amorphous In-Zn oxide (In:Zn = 1:2), Zn atom (neighbours O at 1.94, 2.02, 2.05 and 2.23 Å; H at 1.66 Å; nearest metal In at 2.90 Å; 1.66 Å from the defect) at an O vacancy holding two H (charge 0; as two H on metals; the missing O was bonded to 2 In and 1 Zn; nearest metals Zn at 1.8 Å, In at 1.9 Å, In at 2.4 Å, In at 3.1 Å and Zn at 3.6 Å) / LAK ΔSCF on r2SCAN geometries (remark: not checked against measurements; a learned potential made the glass) / Zn 2p binding energy relative to the average for zinc in the defect-free film 0.04 eV
amorphous ternary oxide containing gallium and zinc in a mole ratio of 2 to 1, O atom (neighbours Ga at 1.87 Å (which has 4 O), Zn at 2.02 Å (3 O), Zn at 2.10 Å (4 O), Ga at 2.31 Å (4 O); 2.75 Å from the defect) at an O vacancy holding one H (charge 0; as H on metal; the missing O was bonded to 2 Ga and 1 Zn; nearest metals Zn at 1.7 Å, Ga at 1.8 Å, Ga at 2.2 Å, Zn at 3.8 Å and Zn at 3.8 Å) / r²SCAN (remark: not checked against measurements; a learned potential made the glass; the structure isn't a minimum in HSE06; it may ionize in a larger cell; this form is never the stable one in HSE06) / ¹⁷O Fermi contact term -112 MHz / ¹⁷O hyperfine principal value (smallest in magnitude) -104 MHz / principal value of A(¹⁷O) with the second-largest magnitude -104 MHz / ¹⁷O hyperfine tensor eigenvalue of greatest magnitude -128 MHz
an isolated pair of neutral Ti and Re atoms, lowest electronic state found, head-on collision, by centre-of-mass energy / scalar-relativistic CCSD(T) (remark: not checked against measurements) / distance of closest approach at 300 eV 0.839 Å / distance of closest approach at 1000 eV 0.625 Å / distance of closest approach at 3000 eV 0.4474 Å
cristobalite-like GeSe2 [I-42d, No. 122], Se-site Sn, dopant-favourable growth limit, (Δμ_Sn, Δμ_Se) = (-0.54, -0.42) eV with respect to the elements / r2SCAN+rVV10 with HSE06 band edges (remark: not converged with the cell's size; not checked against measurements) / charge-state +1 formation energy (E_F at the VB maximum) 0.71 eV
WC [P-6m2], free-standing 3.03 nm thick (10-10) film, 24 atomic layers, unlike faces with the top one C-terminated, 300 K, current along [0001], by projection on atomic spheres / r²SCAN (remark: magnetic here, unlike the bulk, perhaps spuriously; functionals differ widely on its moments; another spin state competes) / fraction of the ballistic conductance carried by layer 19 from the top (C) 0.5 % / fraction of the ballistic conductance carried by layer 20 from the top (W) 4.0 % / fraction of the ballistic conductance carried by layer 21 from the top (C) 1.0 % / fraction of the ballistic conductance carried by layer 22 from the top (W) 6.8 % / fraction of the ballistic conductance carried by layer 23 from the top (C) 2.3 % / fraction of the ballistic conductance carried by layer 24 from the top (W) 33.2 %
a-SiO2 with 4.1 F/nm², ligand transfer F* + HI → I* + HF, which hands I to a top Si atom (originally bonded to 3 O and 1 F), A = 1.45 nm² per surface cell / transition-state theory on RPBE//r2SCAN+rVV10 (remark: r2SCAN+rVV10 missed its lab check on barriers; one patch of a glass that a learned potential made; the surface is metastable, as it has a lower form) / common logarithm of the reaction frequency per free site in s⁻¹ at 150 °C, gas supplied at 1 Torr -21.9 / common logarithm of the reaction frequency per free site in s⁻¹ at 250 °C, gas supplied at 1 Torr -17.3 / common logarithm of the reaction frequency per free site in s⁻¹ at 350 °C, gas supplied at 1 Torr -14.1
a-InGaZnO4 (cooling rate 3 K/ps), Ga atom (bonded to 4 O; to 5 O without the defect; 2.32 Å from the defect) at an O vacancy (charge +2; the missing O was bonded to 2 In, 1 Ga and 1 Zn; nearest metals Zn at 2.3 Å, Ga at 2.3 Å, In at 2.4 Å, In at 2.4 Å and Zn at 3.7 Å) / HSE06 on r2SCAN geometries (remark: such values missed their lab check; a learned potential made the glass) / ⁷¹Ga C_Q 28.1 MHz
amorphous ternary oxide containing gallium and zinc in a mole ratio of 1 to 1, O atom (bonded to 3 Ga and 1 Zn; to 2 Ga and 1 Zn without the defect; 3.54 Å from the defect) at an O vacancy holding one H (charge -1; as H on metal; the missing O was bonded to 1 Ga and 3 Zn; nearest metals Zn at 1.7 Å, Zn at 1.9 Å, Ga at 2.2 Å, Zn at 2.6 Å and Ga at 3.2 Å) / LAK on r2SCAN geometries (remark: such values missed their lab check; a learned potential made the glass; metals trap two of the electrons) / ¹⁷O C_Q 2.70 MHz
zinc-blende SiGe, Si-site Re, ordered alloy, lowest-energy configuration for each charge state / r²SCAN (remark: not checked against measurements) / defect relaxation volume in charge state +1 at E_F = E_VBM 4.9 Å^3 / relaxation volume for q = +1, E_F at the CBM 2.1 Å^3 / gradient of formation energy against tensile biaxial strain, (001) plane, charge +1, p-type limit (E_F at VBM) -33 meV/% / formation energy change per unit tensile strain under [110] uniaxial stress, q = +1, E_F at the valence band maximum -16 meV/%
gas-phase reaction CF2C(OH)CHC(CF3)OH → CF2CCHC(CF3)O + H2O / ωB97M-V//PBE0-D3(BJ) (remark: this method missed its lab check on main-group barriers) / activation enthalpy at 298 K (one step) 184.3 kJ mol⁻¹
Mo [Im-3m, No. 229], solute element Au at the (110)-oriented free surface, surface: vicinal (5 4 -1), unreconstructed, step direction: [1-11], terrace width: 11.5 Å, line density: 1 Au per 8.1 Å of step, site: step foot, top layer, substituting Mo / GGA-PBEsol / vertical distance above the unrelaxed step edge -1.71 Å / signed horizontal distance from the ideal, unrelaxed step edge (downhill positive) 1.62 Å / minimum Au-Mo distance 2.67 Å
GaSb [F-43m, No. 216], Sb recoil, 144-atom simulation box at 0 K, individual trajectory at recoil energy 17.2 eV, 4 bonded Ga neighbours, impulse along [-0.08 -1 -0.75] at 33° to the direction towards one of them, Sb atom 4.3 Å forward along the recoil axis and 0.7 Å off it / r2SCAN molecular dynamics / residual Ga vacancy count 1 / residual Sb vacancy count 0.00 / number of surviving interstitials, off-site atoms and antisites 1 / number of replacement atoms (excluding antisites) 1 / distance between the initial and final positions of the primary knock-on atom (PKA) 0.3 Å
AlH(acac) adsorbed on Al-terminated NiAl(100), acac: acetylacetonate / rev-vdW-DF2 / d(Al–H) in the adsorbate 1.59 Å
amorphous ternary oxide containing gallium and zinc in a mole ratio of 5 to 1, O atom (of a hydroxyl; neighbours Ga at 1.87 Å (which has 5 O), Ga at 2.03 Å (4 O); H at 0.970 Å; 0.97 Å from the defect) at interstitial H (charge -1; as a hydroxyl; nearest metals Ga at 2.4 Å, Ga at 2.6 Å, Ga at 2.7 Å, Zn at 3.0 Å and Ga at 3.2 Å) / LAK on r2SCAN geometries (remark: such values missed their lab check; a learned potential made the glass; metals trap two of the electrons) / ¹⁷O C_Q -6.84 MHz / EFG asymmetry parameter η 0.71
bare (-111) surface of monoclinic ZrO2, C atom (in C3H5O2; bonded to 2 O and C) of reacted EtCOOH (split into C3H5O2 (on Zr) and H (on O)), coverage = 0.75/nm2 / HSE06 ΔSCF on r2SCAN+rVV10 geometries (remark: its lab check passed, but had no case like this; other products may be lower; less sure, as electrons probably drifted into a level that the hole pulls down) / C 1s binding energy (referenced to the vacuum level of the adsorbate-free surface, calibrated to one measured line) 293.95 eV
Al(111) (clean surface), ordered monolayer of the alcohol C18H38O (R-OH → RO* + ½ H2, R = octadecyl), 2-molecule cell, 4.15 molecules/nm² / optB88-vdW on rev-vdW-DF2 geometries (remark: not checked against measurements; a thicker slab binds a little more weakly) / ΔE_rxn per molecule (vs uncoated surface + gas, negative if favourable) -3.33 eV
a regular Si-Si bond with added H near the interface of SiO2 on relaxed Si0.5Ge0.5(001), 0.7 Å into the Si0.5Ge0.5 from interface 2 / HISS (remark: one site in one model; not checked against measurements) / binding energy E_b referenced to an isolated H atom, positive for a bound state, with the defect charge unchanged at 0 1.22 eV / binding energy with respect to free atomic hydrogen (positive if favorable) for a Fermi level at the Si0.5Ge0.5 valence band edge 1.89 eV / E_b vs. free H atom (E_F = E_v + E_g/2 in Si0.5Ge0.5, > 0 if bound) 1.30 eV
hexagonal La2O3 [P-3m1, No. 164], O-site N, spin magnetic moments of 0 and 1 μB in charge states +1 and 0, respectively, metastable in charge state 0 / r²SCAN (remark: one charge is never the lowest (negative U)) / mass-weighted atomic displacement between the relaxed +1 and 0 charge states 4.10 amu^½ Å / maximum ionic displacement between the +1 and 0 charge states 0.37 Å
polar orthorhombic (Pca21) ZrO2 with Nd on 6.25% of the cation sites and compensating vacancies on 1.56% of the O sites, (111) film at -2% biaxial strain, one quasi-random Zr30Nd2O63 cell, uniform polarization reversal with oxygen crossing the cation planes, through Pbcm / r²SCAN (remark: not checked against measurements) / ferroelectric switching barrier 126.8 meV per formula unit / ΔE between final and initial polarization states, E_final − E_initial, with dopants kept on their original sites 11.9 meV per formula unit / spontaneous polarisation along c, taken as half the switched charge 66.4 μC/cm²
initially bare rutile GeO2(110), after adsorbing 2.8 HCl per nm², 1.07 nm² cell / HSE06//r2SCAN+rVV10 (remark: sensitive to the slab's thickness) / vacuum potential energy step change from the unmodified surface, relative to the deep-slab potential -0.26 eV
diamond cubic Si [Fd-3m], S on Si's site next to a vacancy of Si, in its lowest form at each charge / DD-r2SCAN (remark: the spin is unsure) / (0/+) thermodynamic transition level above the valence band edge 0.58 eV / d(E_T − E_V)/dp, +1/0 level -47 meV/GPa / ∂(E_CBM − ε(+1/0))/∂P 30 meV/GPa
outward diffusion of oxygen at the Si/Ti-terminated C54-TiSi2(131) surface, axes a < b < c, the most weakly bound atom of an adsorbed layer of 9.5 O atoms/nm² (7 per cell), with the others left on the surface, from its most stable site up to 2.15 Å deep to that on the surface / BEEF-vdW + harmonic transition-state theory on rescaled rev-vdW-DF2 geometries and vibrations (remark: not checked against measurements) / common logarithm of the first-order rate constant (s⁻¹) at 200 °C 6.9 / common logarithm of the first-order rate constant (s⁻¹) at 300 °C 8.0 / common logarithm of the first-order rate constant (s⁻¹) at 400 °C 8.7
GaAs (F-43m) with Zr replacing 3.12% of the Ga atoms (6.9×10²⁰ cm⁻³), neutral dopants in a periodic supercell, undoped r2SCAN lattice parameters, without SOC / LAK on r2SCAN geometries (remark: not checked against measurements) / calculated band center of the majority-spin Zr d states within the gap relative to E_VBM 1.31 eV / calculated E_min(Zr d, majority spin, gap) − E_VBM 1.23 eV / calculated upper edge of the majority-spin Zr d in-gap level relative to the VBM 1.41 eV / percent occupancy of the majority-spin Zr d level in the forbidden gap 50 % / Zr weight of the majority-spin Zr d level in the band gap 70 %
N on O's site near the interface of Al2SiO5 on GaN(0001), 0.8 Å into the amorphous Al2SiO5 from interface 1, the Ga face, (0001), of GaN against Al2SiO5, at a site bonded to 2 Al + 1 Ga / TASK (remark: one site in one model; one charge is only metastable; the glass itself may hold the carrier; not converged with the cell's size; the same calculation in HSE06 missed its lab check) / thermodynamic charge-state transition energy (+3/+2) from the valence band top of GaN -0.69 eV
4H-SiC(1-100)/SiO2 interface structure, C atom (bonded to 4 Si at 1.84 to 1.89 Å; 1.9 Å from the defect's centre; 0.3 Å into the 4H-SiC from the interface) at a Si dangling bond (backed by three C) (charge 0; spin moment 1 μB; 0.3 Å into the 4H-SiC from the interface) in a stack / PBEsol ΔSCF on HSE06 geometries (remark: atoms' shifts narrowly missed their lab check; one small model of the interface; the mean of any spin-split line) / C 1s core-level shift relative to the same atom in the defect-free structure 0.02 eV
Nb–N bond scission in NbO(OH)2-NHNbO(OH)2 (oxidized Nb nitride surface cluster) by aqueous H2O2 with retention of the O–O bond, microsolvated by 3 extra waters, 1 mol/L etchant, metal binds the entering ligand first / PBE0-D3(BJ)/SMD//B3LYP-D4 (remark: this method missed its lab check; includes the metal's uptake of water; the metal may hold too few waters; forms with a further bridge, which can be much lower, were left out) / G(first intermediate) − G(separated reactants) at 25 °C (intermediate with the bond intact and a new non-water group on the metal) -51.3 kJ mol⁻¹ / Gibbs energy ΔG of transition state 2 (transfer of hydrogen) relative to the infinitely separated reactants at 25 °C -45.7 kJ mol⁻¹ / G_rel of intermediate 2 after coordination of a new non-water ligand to the metal and before bond cleavage (25 °C, reference: separated reactants) -57.2 kJ mol⁻¹ / ΔG‡ for Nb-N cleavage with H transfer via TS3 measured from the separated reactants at 25 °C -49.4 kJ mol⁻¹
amorphous InGaZnO_x (In/Ga/Zn molar ratio 1/4/1), O atom (neighbours Ga at 1.83 Å (which has 4 O), Ga at 1.87 Å (5 O), Ga at 1.97 Å (6 O)), undefected host, quenched structure no. 2, broadening width 1 eV, energies corrected to reproduce the experimental peak in ZnO / r2SCAN with a full core hole (remark: such values missed their lab check; a learned potential made the glass) / onset energy of the oxygen K-edge NEXAFS spectrum at the 0.25 Mb level 532.88 eV / O K-edge XAS intensity-weighted average energy (IWAE, 528–548 eV) 539.08 eV / oxygen K-edge absorption peak energy (1st of 4 peaks) 534.4 eV / photon energy of O K-edge absorption peak 2 of 4 537.7 eV / O K-edge XANES peak position (peak 3 of 4) 540.3 eV / O K-edge XAS peak position (4th of 4 peaks) 544.4 eV
reaction Ru(cymene)(tmm)* → Ru(tmm)* + cymene* on Ru(0001) precovered with 7.5 O per nm², 1.59 nm² cell, cymene: p-cymene, tmm: trimethylenemethane / harmonic transition-state theory on RPBE//rev-vdW-DF2 (remark: the path may rise further; only an estimate, as no saddle converged; may be too fast, as any rise to the separated fragments isn't counted; the reactant is unbound in this method, so this means little) / log10 k_fwd (s⁻¹) at 200 °C -8.6 / log10 k_fwd (s⁻¹) at 300 °C -5.0 / log10 k_fwd (s⁻¹) at 400 °C -2.4
rutile SnO2 [P42/mnm, No. 136], Zn–N complex (Zn_Sn–N_O), q = +2, point group C1 / RPBE at r2SCAN's lattice / mean N–O distance (defect N to 2 O neighbours) 1.379 Å
gas-phase reaction GeH2F2 + HF → GeHF3 + H2 / transition-state theory with Eckart tunneling on r2SCAN-D4//ωB97X-D3(BJ) (remark: the same calculation in ωB97M-V missed its lab check on rates) / log₁₀ of the rate coefficient in cm³ molecule⁻¹ s⁻¹ at 100 °C in the high-pressure limit -28.5 / log₁₀ of the rate coefficient in cm³ molecule⁻¹ s⁻¹ at 200 °C in the high-pressure limit -25.1 / log₁₀ of the rate coefficient in cm³ molecule⁻¹ s⁻¹ at 300 °C in the high-pressure limit -22.9 / log₁₀ of the rate coefficient in cm³ molecule⁻¹ s⁻¹ at 400 °C in the high-pressure limit -21.3
CdTe [F-43m, No. 216], (111)[-1-12] shear loading, all other σ_ij = 0 / r²SCAN (remark: past the first instability in r2SCAN) / lowest phonon frequency at 28% shear strain (small-supercell wavevectors, translational modes excluded, negative if imaginary) 0.59 THz / lowest phonon frequency at 31.5% shear strain (small-supercell wavevectors, translational modes excluded, negative if imaginary) 0.46 THz / lowest phonon frequency at 35% shear strain (small-supercell wavevectors, translational modes excluded, negative if imaginary) 0.26 THz
amorphous InGaZnO_x (In/Ga/Zn molar ratio 3/2/1), O atom (bonded to 3 In and 1 Ga; 3.96 Å from the defect) at an O vacancy (charge +2; the missing O was bonded to 3 In and 1 Zn; nearest metals In at 2.3 Å, In at 2.3 Å, Zn at 2.5 Å, In at 2.5 Å and Ga at 3.4 Å) / HSE06 on r2SCAN geometries (remark: such values missed their lab check; a learned potential made the glass; includes a lasting rearrangement of the glass) / ¹⁷O C_Q -2.90 MHz